compound & case & method & result \\
\hline
reactant complex of the gas-phase abstraction Ir(MeCp)(chd) + O → Ir(cyclo[CH2CHCHCHCHCH])(MeCp) + OH & triplet; chd: 1,3-cyclohexadiene & ωB97X-D3(BJ) & d(C–H) for the bond broken by the reaction 1.10 angstrom; Mayer bond order for the carbon–hydrogen bond that undergoes cleavage in the reaction 0.93; O–H distance (bond formed in the reaction) 2.40 angstrom; O-H MBO (bond formed on reaction) 0.00 \\
the transition state of the gas-phase abstraction SiH(N(CH3)2)3 + O → SiH(N(CH2)(CH3))(N(CH3)2)2 + OH & triplet path & ωB97X-D3(BJ) & distance between the C and H atoms of the bond being broken 1.13 angstrom; Mayer bond order of the breaking C–H bond 0.87; interatomic distance R(O-H) of the incipient bond 1.76 angstrom; Mayer bond index for the forming O-H bond 0.10 \\
reaction of Cu(dmap)2 with CH$_{3}$ in the gas phase to form Cu(CH$_{3}$N(CH$_{3}$)CH$_{2}$C(CH$_{3}$)O)(dmap) + CH$_{4}$ & dmap: 1-dimethylamino-2-propoxide & ωB97X-D3(BJ) & reacting C-H bond length in reactant 1 1.12 angstrom; C–H Mayer bond order in the first reactant (reacting bond) 0.91; Cu partial charge in the first reactant (Hirshfeld scheme) 0.57 e; net atomic charge on the first reactant's reaction-site C from Hirshfeld population analysis -0.01 e \\
the transition state of the gas-phase abstraction Ru(cod)(CO)3 + H → Ru(cyclo[CH2CH2CHCHCH2CHCHCH])(CO)3 + H2 & doublet path; cod: 1,5-cyclooctadiene & ωB97X-D3(BJ) & distance between the C and H atoms of the bond being broken 1.27 angstrom; Mayer bond order of the breaking C–H bond 0.58; forming H–H bond length 1.04 angstrom; Mayer bond order of the nascent H–H bond 0.39 \\
gas-phase abstraction from Al(C$_{2}$H$_{5}$)$_{3}$ by atomic oxygen to form Al(C$_{2}$H$_{4}$)(C$_{2}$H$_{5}$)$_{2}$ and OH & - & ωB97X-D3(BJ) & reacting C-H bond length in reactant 1 1.10 angstrom; C–H Mayer bond order in the first reactant (reacting bond) 0.96; Al partial charge in the first reactant (Hirshfeld scheme) 0.57 e; net atomic charge on the first reactant's reaction-site C from Hirshfeld population analysis -0.12 e \\
the reactant complex of the gas-phase abstraction Mo(PhEt)2 + CH3 → Mo(cyclo[C(CH2CH2)CHCHCHCHCH])(PhEt) + CH4 & doublet; PhEt: ethylbenzene & ωB97X-D3(BJ) & d(C–H) for the bond broken by the reaction 1.10 angstrom; Mayer bond order for the carbon–hydrogen bond that undergoes cleavage in the reaction 0.97; C–H distance (bond formed in the reaction) 8.10 angstrom; C-H MBO (bond formed on reaction) 0.00 \\
gas-phase abstraction Ru(Me-amd)2(CO)2 + OH → Ru(CH3NC(CH2)NCH3)(Me-amd)(CO)2 + H2O & Me-amd: N,N'-dimethylacetamidinate & ωB97X-D3(BJ) & reacting C-H bond length in reactant 1 1.10 angstrom; C–H Mayer bond order in the first reactant (reacting bond) 0.95; Ru partial charge in the first reactant (Hirshfeld scheme) 0.42 e; net atomic charge on the first reactant's reaction-site C from Hirshfeld population analysis -0.10 e \\
the gas-phase abstraction Ir(Me-amd)(CO)2 + Cl → Ir(CH3NC(CH3)NCH2)(CO)2 + HCl & Me-amd: N,N'-dimethylacetamidinate & ωB97X-D3(BJ) & reacting C-H bond length in reactant 1 1.10 angstrom; C–H Mayer bond order in the first reactant (reacting bond) 0.95; Ir partial charge in the first reactant (Hirshfeld scheme) 0.06 e; net atomic charge on the first reactant's reaction-site C from Hirshfeld population analysis -0.07 e \\